Calculated properties

Formula; Case; Theory; Remark; Result
amorphous Al2O3 with 7.2 OH per 100 Å² of surface; "reaction MeSH → SMe* + H* (by S-H scission; MeSH = methanethiol), 1.11 nm² cell"; r²SCAN+rVV10; "one patch of a glass that a learned potential made; the slab has a lower form"; "atoms-in-molecules (AIM) charge of the reacting Al atom at the transition state 2.58 e; atoms-in-molecules (AIM) charge of the reacting O atom at the transition state -1.58 e; atoms-in-molecules (AIM) charge of the reacting S atom at the transition state -0.63 e; atoms-in-molecules (AIM) charge of the reacting H atom at the transition state 0.48 e"
amorphous SiO2 with 4.1×10¹⁴ OH/cm²; reaction O-H* + AlMe2(OiPr) → O-AlMe(OiPr)* + CH4 (first ligand exchange), 1.45 nm² cell; r²SCAN+rVV10; "one patch of a glass that a learned potential made; the reference surface relaxed to a lower form"; "Bader partial charge of the reacting aluminum atom at the transition state 2.48 e; Bader partial charge of the reacting carbon atom at the transition state -0.73 e"
H-covered (0001) surface of AlN; reaction CH3(g) + H* → CH4(g) (abstraction by a radical) at a surface Al atom, H on three top atoms in four, 1.00 nm² cell; r²SCAN+rVV10; -; "Bader partial charge of the reacting aluminum atom at the transition state 2.43 e; Bader partial charge of the reacting hydrogen atom at the transition state -0.45 e; Bader partial charge of the reacting carbon atom at the transition state -0.55 e"